{"compound": "Re53Sn", "space_group": "#155", "method": "DFT (PBEsol)", "net magnetization [μB/atom]": 0.0}
{"compound": "La2RuTl", "space_group": "P4/mmm", "system": "(102) surface", "method": "r2SCAN+rVV10", "surface energy σ [J m-2]": 1.0}
{"compound": "AgHg", "space_group": "Pmma", "system": "(100) surface", "method": "DFT (r2SCAN)", "vacuum work function [eV]": 4.4}
{"compound": "NaBaSb", "space_group": "Pnma", "method": "r2SCAN+rVV10", "net magnetization [μB/atom]": 0.0}
{"compound": "CuZnAs", "space_group": "F-43m", "system": "(111) surface", "method": "DFT (PBE)", "surface energy σ [J m-2]": 0.2}
{"compound": "Y2Ni2Sn", "space_group": "#71", "system": "H interstitial defect (H(i))", "method": "BEEF-vdW", "H binding energy (one added atom) [eV]": 0.28, "excess volume of the cell with one added H atom over the pristine cell [Å3]": 5.4, "difference in total cell magnetic moment (with minus without one interstitial H atom) [μ_B]": 0.00}
{"compound": "ZrZn", "space_group": "Pm-3m", "system": "face: (1 0 0)", "method": "r2SCAN+rVV10", "area-averaged γ of the equilibrium crystal shape (ECS) [J m-2]": 2.13, "fractional area of the dominant set of symmetry-equivalent faces on the Wulff polyhedron [%]": 48, "flatness of the minimum-surface-energy crystal shape": 1, "equilibrium crystal shape (ECS) elongation": 1, "equilibrium morphology sphericity": 0.98, "E_f of a 5 nm nanoparticle [eV per atom]": -0.028}
{"compound": "Ba2PtHg (110)", "space_group": "#225", "method": "DFT (r2SCAN)", "vacuum work function [eV]": 2.4}